Task: estimate the r2SCAN+rVV10 result for a loss peak (mostly the antisymmetric C-H stretch of CH3 bonded to N) in the infrared difference spectrum (after less before, reacting groups only, field normal to the surface, 20 cm-1 line width) of the step O-H* + O-Hf(C5H5)(NMe2)2* → (O)2Hf(C5H5)(NMe2)* + HNMe2 (earlier: HfCp(NMe2)3 binds at O-H and loses NMe2 as HNMe2) on amorphous SiO2 with 4.1 OH per nm² (1.5 nm² cell) (remark: such values missed their lab check in r2SCAN+rVV10; one small patch, and a learned potential made the glass; the product may have lower forms).
Answer: harmonic wavenumber 3109 cm-1

Q: What does r2SCAN+rVV10 give for the band of the antisymmetric C-H stretch of CH3 bonded to N (one mode per cell) at the reacting site after the step Si-H* + Hf(NEtMe)4 → Si-NEtMe* + HfH(NEtMe)3 on H-saturated Si(100)-2×1 (two H per dimer, one on each Si) (1.2 nm² supercell) (remark: the product may have lower forms)?
A: The harmonic wavenumber is 3083 cm-1, the anharmonic wavenumber (Morse estimate) is 2949 cm-1 and the harmonic wavenumber with D in place of H is 2283 cm-1.

Task: estimate the DFT-PBEsol result for the band of the Si-N stretch of NH2 bonded to Si (mixed with the motion of the slab's own bonds; one mode per cell) at the reacting site before the step N-H* + SiH2I2 → N-SiH2I* + HI on β-Si₃N₄(0001) with 6.0 NH₂/nm² and 6.0 NH/nm² (1.5 nm² supercell) (remark: such values missed their lab check in r2SCAN+rVV10).
Answer: harmonic wavenumber 821 cm-1

Task: estimate the DFT-PBEsol result for the band of the bend of GeH bonded to three Ge (2 modes per cell) at the reacting site before the step GeH3(g) + H* → GeH4(g) (at a surface Ge atom) on Ge(111) with a chemisorbed hydrogen overlayer (1.2 nm² supercell).
Answer: harmonic wavenumber (intensity-weighted mean) 538 cm-1

Task: estimate the r2SCAN+rVV10 result for the band of the bend of OH bonded to two Al and Hf (the higher in wavenumber of 2 such; 2 modes per cell) at the reacting site after the step O-H* + HfCl4 → O-HfCl3* + HCl on hydroxylated α-Al2O3(0001), with 15.3 bridging OH per nm² (1.4 nm² cell) (remark: such values missed their lab check in r2SCAN+rVV10; the product may have lower forms).
Answer: harmonic wavenumber (intensity-weighted mean) 1106 cm-1 and harmonic wavenumber with D in place of H 825 cm-1

Task: estimate the HSE06 at r2SCAN's lattice result for a defect pair of a nitrogen-for-oxygen substitution and a calcium-for-hafnium substitution in m-HfO₂ (charge +1, at a 3-fold site of O, C1 symmetry, local vibrational mode: the only one, mainly a stretch of O-N) (remark: its lab check passed, but had no case like this).
Answer: harmonic wavenumber 1483 cm-1